Simulation summary

fluorinated wurtzite ZnO(10-10), with 11.9 F per nm², surface F atom (bonded to 3 Zn; 1.9 Å below the surface's top heavy atom; one of 4 alike) | HSE06 ΔSCF on r2SCAN+rVV10 geometries (remark: its lab check passed, but had no case like this; the surface is metastable, as it has a lower form) | core-level F 1s binding energy (from the vacuum level, calibrated to one measured line): 692.01 eV